Computed values

formula, theory, remark, result
an adatom of F on free-standing monolayer 1T-PtSe2, rev-vdW-DF2, -, equilibrium charge state at midgap 0.00 e
Pd_Mo in free-standing monolayer 2H-MoS₂, r²SCAN+rVV10, -, equilibrium charge state at midgap 0.00 e
Zn on B's site beside a vacancy of N in free-standing monolayer h-BN, dielectric-dependent range-separated hybrid r²SCAN, -, equilibrium charge state at midgap 0.00 e; largest stable q (signed) 1 e; lowest stable charge state -1 e
Al on S's site in free-standing monolayer 2H-WS2, dielectric-dependent range-separated hybrid r²SCAN, -, equilibrium charge state at midgap 0.00 e; largest stable q (signed) 1 e; lowest stable charge state -1 e
Pd_W in free-standing monolayer 2H-WSe₂, HSE06 hybrid DFT, -, equilibrium charge state at midgap 0.00 e; largest stable q (signed) 1 e; lowest stable charge state -1 e
free-standing 1T-ZrSe₂ ML with OH in place of one Se atom, rev-vdW-DF2, -, equilibrium charge state at midgap 1 e
Zr-site Nb in free-standing 1T-ZrS₂ single layer, rev-vdW-DF2, -, equilibrium charge state at midgap 1 e
O-substitutional F in freestanding ML SnO, r²SCAN+rVV10, -, equilibrium charge state at midgap 1 e
an adatom of Ni on free-standing monolayer phosphorene, dielectric-dependent range-separated hybrid r²SCAN, -, equilibrium charge state at midgap 0.00 e; largest stable q (signed) 1 e; lowest stable charge state 0.00 e
H_ad on free-standing monolayer PdSe₂ (pentagonal), r²SCAN+rVV10, -, equilibrium charge state at midgap 0.00 e
an adatom of W on free-standing monolayer 2H-MoTe2, HSE06 hybrid DFT, a charge is only barely stable, equilibrium charge state at midgap 0.00 e; largest stable q (signed) 1 e; lowest stable charge state -1 e
freestanding GaS monolayer with two adjacent S vacancies in the same S plane, dielectric-dependent range-separated hybrid r²SCAN, -, equilibrium charge state at midgap 0.00 e; largest stable q (signed) 2 e; lowest stable charge state -2 e
Si on an outer site of N in free-standing monolayer WSi2N4, r²SCAN+rVV10, -, equilibrium charge state at midgap -1 e
NO at an selenium site in freestanding monolayer 2H-MoSe₂, dielectric-dependent range-separated hybrid r²SCAN, -, equilibrium charge state at midgap 0.00 e; largest stable q (signed) 1 e; lowest stable charge state -1 e
P on Se's site in free-standing monolayer GeSe (puckered), HSE06 hybrid DFT, -, equilibrium charge state at midgap -1 e; largest stable q (signed) 0.00 e; lowest stable charge state -1 e
single Cl adatom on a freestanding 1T-SnSe₂ monolayer, dielectric-dependent range-separated hybrid r²SCAN, -, equilibrium charge state at midgap 1 e; largest stable q (signed) 1 e; lowest stable charge state -1 e